* tetragonal La₄Cu₄O₄SSe₃ in P4mm: r2SCAN cell volume per atom 18 A^3/atom
* tetragonal CoAuNi in I4mm: PBEsol+DMFT highest long-lived on-site d-electron moment in the paramagnetic (PM) phase 1.564 Bohr magnetons, highest instantaneous on-site magnetic moment of the d electrons 1.840 Bohr magnetons
* monoclinic Ag₂Al₂STe₃ in C2: HSE06 average distance between Te and its 4 nearest neighbours 2.717 Å
* tetragonal LiMnBr₄ in I4̄: AM05 (remark: doubtful) directionally averaged hole effective mass (harmonic mean) 2.649 mₑ
* cubic IrAgCuAl in F4̄3m: PBEsol K0 187 GPa
* orthorhombic Ta₂FeCoPd₄ in Cmmm: PBEsol+DMFT theoretical band gap Eg 0.0 eV
* TiCu2Sn in I4/mmm, on the lattice of TiPd2Sn: r2SCAN resistivity–mean free path product in the basal plane 12.56 10⁻¹⁶ Ω m², out-of-plane (c-axis) ρλ product 11.00 10⁻¹⁶ Ω m²
* orthorhombic Ti₆SnPb in Amm2: PBEsol K0 122 GPa
* Mg2PtCu in P4/mmm: HSE06 (remark: doubtful) electronic density of states near the Fermi level (within about 0.2 eV) 0.256 states/eV per atom, average Fermi velocity 10.66 10⁵ m/s
* trigonal Pt₃Au₂ in P3̄m1, +3% isotropic strain within the (112̄0) plane: HSE06 electronic density of states near the Fermi level (within about 0.2 eV) 0.574 states/eV per atom, E(ε) − E(0) 27.05 meV atom⁻¹, average in-plane normal stress (+ tensile, − compressive) 9.002 GPa
* tetragonal CuNiGaAl in P4mm: HSE06 theoretical band gap Eg 0.0 eV
* tetragonal Na₃H₂At in I4/mmm, -1% isotropic strain within the (001) plane: PBEsol (remark: without LO-TO splitting) highest-frequency Γ mode without LO–TO splitting 758 cm⁻¹